Simulation summary

Compound; Symmetry; System; Functional; Remark; Result
Zr5Ge3B; P63/mcm; -; a learned potential, quasi-harmonic to first order, on a structure that the potential relaxed and DFT didn't; -; thermal expansion along c at 300 K by a learned potential 10.7 10⁻⁶/K
Th2SbTe5; Amm2; -; DFT (PBEsol); -; "density 8.36 g/cm³; states at Fermi level 0.39 per eV per atom"
Ba2TiSi2O8; P4bm; -; at 0 K, r2SCAN; -; "largest clamped Pockels coefficient r 4.83 pm/V; largest clamped n³r 27.0 pm/V; clamped n³r over the permittivity along the field in the best direction 2.08 pm/V"
BaTi2Nb2O6; P4/mmm; -; r2SCAN+rVV10, from the optical spectrum; -; plasma energy of the free electrons 1.79 eV
Na2Pd3S4; Fmmm; -; r2SCAN+rVV10; -; net moment 0.00 μB/atom
Rb2CaCl4; I4/mmm; -; r2SCAN+rVV10; -; volume 32.6 Å³/atom
NaLaRhH6; F-43m; -; r2SCAN+rVV10; -; volume 10.7 Å³/atom
LiHgSbS3; Cc; -; r2SCAN+rVV10; -; static permittivity 22.3
Mg2Ti2C; P-3m1; -; DFT (PBEsol); -; resistivity at 300 K of a square wire 8 nm wide 25.3 μΩ cm
Sr2Sb; I4/mmm; -; r2SCAN+rVV10; -; "density 4.43 g/cm³; energy above competing phases 30 meV/atom; cohesive energy 3.29 eV/atom; states at Fermi level 0.27 per eV per atom"
LiGaBr4; P21/c; -; r2SCAN+rVV10; -; volume 27.9 Å³/atom
TeCl; C2/m; -; r2SCAN+rVV10; -; volume 29.4 Å³/atom
SrCeN2; R-3m; -; r2SCAN with independent particles and r2SCAN's gap, where absorption reaches 1 per μm; by direct transitions alone, 0.15 eV above the indirect gap; photon energy at which absorption reaches 1 per μm 1.57 eV
Ba2Bi2O5; P2_1/c; -; r2SCAN meta-GGA; -; "electronic permittivity 4.76; lowest optical vibration at Γ 42 cm⁻¹; highest vibration at Γ, with the longitudinal shift 625 cm⁻¹; mean frequency of the polar vibrations 73 cm⁻¹"
Li2Tm3PS4; R3m; temperature: 300; r2SCAN meta-GGA; -; "lattice thermal conductivity in its best direction at 300 K by the Boltzmann equation in r2SCAN 8.26 W/(m K); mean lattice thermal conductivity with one isotope of each element at 300 K by the Boltzmann equation in r2SCAN 6.22 W/(m K); share of the heat-carrying phonons' scattering that is by four-phonon collisions at 300 K by the Boltzmann equation in r2SCAN 8 %; free path beyond which half of the heat is carried at 300 K by the Boltzmann equation in r2SCAN 48.6 nm"
BiGeO2(AsO4); P1; -; HSE06 hybrid DFT; -; volume 15.8 Å³/atom
Li2Cu2CoO5; C2/m; -; DFT (PBEsol); -; net moment 0.00 μB/atom
Li3GaSiO5; Pna21; -; r2SCAN meta-GGA; -; "density 3.26 g/cm³; energy above competing phases -8 meV/atom; cohesive energy 5.18 eV/atom"
TbSiBO5; P2_1/c; -; r2SCAN meta-GGA; -; volume 10.6 Å³/atom
beta-BaCu4S3; -; -; HSE06 hybrid DFT; -; theoretical band gap 0.88 eV
K2PtAt6; I4/mmm; -; HSE06 with spin-orbit coupling; -; "band gap by HSE06 with spin-orbit coupling 0.00 eV; inversion energy by HSE06 (negative if inverted) -0.14 eV; topological band gap by HSE06 0.00 eV"
Ba2GaTaO6; Fm-3m; -; HSE06 hybrid DFT; -; net moment 0.00 μB/atom
Zr4CoP; P4/mcc; double counting: fixed, kelvin: 600; PBEsol+DMFT at 600 K with a fixed double counting; -; magnetic ions' share of the states at the poorer edge of the gap by DMFT, taken as 0 if there is no gap or a wide band sets it 0.0 %
Ba8Hf7TiO24; P4mm; -; r2SCAN meta-GGA; -; volume 14.4 Å³/atom